crystal; space group; theory; result
BaCaSn; Pnma; r²SCAN; formation energy -0.83 eV per atom
TlRh2SbO6; R-3; r2SCAN+rVV10; volume 16.0 Å³ per atom
BaCu3P3; Pm-3n; r²SCAN; computed band gap 0.00 eV
Li5Ga2Al3S10; C2; PBE; magnetic moment 0.00 μB per atom
SrIrPt; Imma; r²SCAN; formation energy -0.64 eV per atom
MgRe4Si2; P42/mnm; PBEsol; magnetic moment 0.00 μB per atom
Co(ClO2)(ClO4)Cl; P21/m; r2SCAN+U; magnetic moment 0.00 μB per atom
Sc2Mn3Be; Pmma; r²SCAN; "density 4.59 g/cm³; energy above competing phases -4 meV/atom; cohesive energy 3.74 eV/atom; states at Fermi level 0.53 per eV per atom"